First-principles data

crystal; space group; theory; result; measured
CdHg3Se2Te2; Cmm2; Stillinger-Weber (force field); bulk modulus 47 GPa; -
fluorite CaF2; -; r²SCAN; "mean electronic relative permittivity 2.192; long-wavelength refractive index (mean over directions) 1.480; birefringence (extraordinary less ordinary index) 0.000"; "electronic permittivity 2.06 (fluorite, above 10^12 Hz), refractive index 1.434 (fluorspar, at 589 nm); CaF2 (Fm-3m): size of the birefringence 0.0025 (evaporated film, from columnar microstructure, optic axis normal to film)"